Computed values

We ran r2SCAN with spin–orbit coupling on LaFe10Si2 [Immm] and found that its magnetocrystalline anisotropy K is 0.32 MJ/m³, its magnetocrystalline anisotropy (MCA) is 0.035 meV per magnetic atom, its anisotropy field B_a is 0.50 T, its hardness parameter κ is 0.39 and its upper bound on (BH)_max is 451 kJ/m³. We ran r2SCAN with spin–orbit coupling on ScCoNiAl [F-43m] and found that its magnetocrystalline anisotropy K is -0.28 MJ/m³ and its magnetocrystalline anisotropy (MCA) is -0.096 meV per magnetic atom. When YFe5Al7 [Imm2, #44] is calculated with r2SCAN with spin–orbit coupling, the magnetocrystalline anisotropy K is 0.43 MJ/m³, the magnetocrystalline anisotropy (MCA) is 0.10 meV per magnetic atom, the anisotropy field B_a is 1.7 T, the hardness parameter κ is 1.14 and the upper bound on (BH)_max is 83 kJ/m³. When brannerite-type MnV2O6 [C2/m] is calculated with r2SCAN with spin–orbit coupling, the magnetocrystalline anisotropy K is 0.020 MJ/m³ and the magnetocrystalline anisotropy (MCA) is 0.013 meV per magnetic atom. When V2Co3Ir3 [Pmmm] is calculated with r2SCAN with spin–orbit coupling, the magnetocrystalline anisotropy K is 2.57 MJ/m³ and the magnetocrystalline anisotropy (MCA) is 0.53 meV per magnetic atom. We ran r2SCAN with spin–orbit coupling on Mn5Co6Ga [Cmmm] and found that its magnetocrystalline anisotropy K is 0.062 MJ/m³, its magnetocrystalline anisotropy (MCA) is 0.0048 meV per magnetic atom, its anisotropy field B_a is 0.091 T, its hardness parameter κ is 0.16 and its upper bound on (BH)_max is 116 kJ/m³. We ran r2SCAN with spin–orbit coupling on Ni3Tl2S2 [R-3m] and found that its magnetocrystalline anisotropy K is -2.65 MJ/m³, its magnetocrystalline anisotropy (MCA) is -0.67 meV per magnetic atom and its spin part of the magnetisation is 0.07 T. We ran r2SCAN with spin–orbit coupling on Ba3CoSn2O9 [P-3m1, #164] and found that its magnetocrystalline anisotropy K is 0.072 MJ/m³ and its magnetocrystalline anisotropy (MCA) is 0.092 meV per magnetic atom. We ran r2SCAN with spin–orbit coupling on MnTiO3 (manganese titanate) [P-1, #2] and found that its magnetocrystalline anisotropy K is 0.053 MJ/m³ and its magnetocrystalline anisotropy (MCA) is 0.019 meV per magnetic atom. We ran r2SCAN with spin–orbit coupling on CoNi2RhIr [P2_1/m, #11] and found that its magnetocrystalline anisotropy K is 3.12 MJ/m³, its magnetocrystalline anisotropy (MCA) is 0.40 meV per magnetic atom and its anisotropy field B_a is 8.7 T. When V6Fe5Ni [Immm, #71] is calculated with r2SCAN with spin–orbit coupling, the magnetocrystalline anisotropy K is 0.038 MJ/m³ and the magnetocrystalline anisotropy (MCA) is 0.0030 meV per magnetic atom. When MnNi7As2Te2 [I4/mmm, #139] is calculated with r2SCAN with spin–orbit coupling, the magnetocrystalline anisotropy K is -0.18 MJ/m³ and the magnetocrystalline anisotropy (MCA) is -0.21 meV per magnetic atom. We ran r2SCAN with spin–orbit coupling on MgMn4GaC2 [P-6m2, #187] and found that its magnetocrystalline anisotropy K is 0.47 MJ/m³ and its magnetocrystalline anisotropy (MCA) is 0.070 meV per magnetic atom. We ran r2SCAN with spin–orbit coupling on Ti2Mn5AlB2 [P4/mbm, #127] and found that its magnetocrystalline anisotropy K is 0.49 MJ/m³, its magnetocrystalline anisotropy (MCA) is 0.071 meV per magnetic atom, its anisotropy field B_a is 1.4 T, its hardness parameter κ is 0.89 and its upper bound on (BH)_max is 155 kJ/m³. We ran r2SCAN with spin–orbit coupling on WCoNi2 [Cmcm, #63] and found that its magnetocrystalline anisotropy K is 0.87 MJ/m³ and its magnetocrystalline anisotropy (MCA) is 0.25 meV per magnetic atom. When TaNbNi14 [P4/mmm] is calculated with r2SCAN with spin–orbit coupling, the magnetocrystalline anisotropy K is 0.36 MJ/m³, the magnetocrystalline anisotropy (MCA) is 0.10 meV per magnetic atom, the anisotropy field B_a is 2.9 T, the hardness parameter κ is 2.16 and the upper bound on (BH)_max is 19 kJ/m³.